Computed values

PET-OMat-S (machine-learned potential) predicts that Cr_Fe (site 2 of 5) in Fe7CoB4 [Amm2] (1 out of 21) has a ΔE_sub of 0.21 eV.
HSE06+D3(BJ) gives Br substituting for S (site 1 of 3) in In2Ga2S3Te [P3m1] (1 in 12) (remark: doubtful: it includes the strain energy of another functional's geometry) a ΔE_sub of 1.13 eV.
DFT (r2SCAN) gives Bi_Pt in fluorite-type PtAl2 (1 out of 16) a ΔE_sub of 3.27 eV.
r2SCAN+SOC gives Zn substituting for Al (next to 4 As) in In3Al2As4Sb [C2] (1 in 6) (remark: doubtful: it includes the strain energy of another functional's geometry) a ΔE_sub of 1.01 eV.